[r²SCAN+rVV10] clean Si(001)-2×1 with rebonded SB steps, reaction Si3H8(g) → SiH(SiH3)2* + H* (dissociative adsorption) at two neighbouring rebonded atoms at a step's foot (bare Si and bare Si), 4.73 nm² cell (remark: a structure isn't fully relaxed; other bonds change too; the steps were kept buckled, though a level form with spins is lower in some methods): length of the new Si-Si bond in the product = 2.34 Å, length of the new H-Si bond in the product = 1.49 Å